Simulation summary

With r²SCAN, we obtain for C on Si's site in amorphous SiO2 (mean over sites) (remark: the same calculation in HSE06 failed its lab check; a learned potential made the glass) a (+1/0) charge transition level above the VBM of 0.07 eV, a (0/−1) charge transition level above the VBM of 6.17 eV, a (−1/−2) charge transition level above the VBM of 5.51 eV and a (0/−2) charge transition level above the VBM of 5.84 eV. Calculations on Br at the O position (Br_O) in non-crystalline Hf2Si2N2O5 (mean over sites) with HSE06 (remark: this method failed its lab check in oxides; a learned potential made the glass; the carrier often lies away from the defect) yield a (+1/0) charge transition level above the VBM of 3.22 eV, a (+1/0) charge transition level below the CBM of 1.17 eV, a (0/−1) charge transition level above the VBM of 3.29 eV, a (0/−1) charge transition level below the CBM of 1.10 eV, a (+1/−1) charge transition level above the VBM of 3.25 eV and a (+1/−1) charge transition level below the CBM of 1.13 eV. With HSE06, we obtain for the Ni interstitial (Ni_i) in non-crystalline InGaZnO4 (mean over sites) (remark: this method failed its lab check; a learned potential made the glass; often metastable) a (+2/+1) charge transition level above the VBM of 2.70 eV and a (+2/+1) charge transition level below the CBM of 0.00 eV.